Calculated properties

r2SCAN run on monoclinic Ta6B4C5 in No. 12, rich: C finished: surface energy γ of the lowest-energy face in its most stable termination at the carbon-rich limit = 1.44 J/m2, WF of the most easily formed facet in its most stable termination at the carbon-rich chemical potential limit = 6.48 eV
r2SCAN run on hexagonal Re5W2CN2 in No. 187, rich: C finished: surface energy γ of the lowest-energy face in its most stable termination at the carbon-rich limit = 2.20 J/m2, WF of the most easily formed facet in its most stable termination at the carbon-rich chemical potential limit = 5.77 eV
r2SCAN run on Ta5B2C4 in P63/mmc finished: surface energy γ of the lowest-energy face in its most stable termination at the carbon-rich limit = 2.34 J/m2, WF of the most easily formed facet in its most stable termination at the carbon-rich chemical potential limit = 3.93 eV
r2SCAN run on hexagonal Ta3C2 in No. 194, rich: C finished: surface energy γ of the lowest-energy face in its most stable termination at the carbon-rich limit = 2.86 J/m2, WF of the most easily formed facet in its most stable termination at the carbon-rich chemical potential limit = 4.92 eV